Calculated properties

crystal  space group  system  method  remark  result
BeCd2SSe2  #44  -  HSE  -  density 5.018 g/cm³; mean distance to the nearest neighbour 2.422 Å; lattice constant a 3.938 Å; lattice constant b 3.998 Å; lattice constant c 17.82 Å; mean distance from Cd to its 4 nearest neighbours 2.601 Å
Ca2Mn2SbAsH2  #99  1 + 1 superlattice  SevenNet-l3i5 (machine-learned potential)  not the ground state; doubtful: it relaxed to a cell whose proportions differ from the given one's by over 8%  volume 18.5 Å³ per atom
Zr4CoRh  #129  2 + 2 superlattice  MACE-MPA-0 (machine-learned potential)  -  bulk modulus 143 GPa
Hf2AgN  #194  -  HSE12+SOC  -  theoretical band gap 0.00 eV